Computed values

## SiC₂N₄(100)/YF₃(010) interface
r2SCAN+rVV10 with HSE06 band edges results
valence band offset ΔE_v (positive if lower in YF₃): 3.97 eV
conduction band offset ΔE_c (positive if lower in YF₃): -0.785 eV

## TiS₃(001)/InF₃(011̄2) interface
r2SCAN+rVV10 with HSE06 band edges results
valence band offset ΔE_v (positive if lower in InF₃): 4.93 eV
conduction band offset ΔE_c (positive if lower in InF₃): -0.426 eV

## LaSF(001)/NaCl(100) interface, lattice match 2
r2SCAN+rVV10 with HSE06 band edges results
valence band offset ΔE_v (positive if lower in NaCl): 0.900 eV
conduction band offset ΔE_c (positive if lower in NaCl): -3.43 eV

## cubic ZnS(100)/Tb₂O₂Te(102) interface, lattice match 2
r2SCAN+rVV10 with HSE06 band edges results
remark: 4f levels left out
valence band offset ΔE_v (positive if lower in Tb₂O₂Te): -1.30 eV
conduction band offset ΔE_c (positive if lower in Tb₂O₂Te): 0.342 eV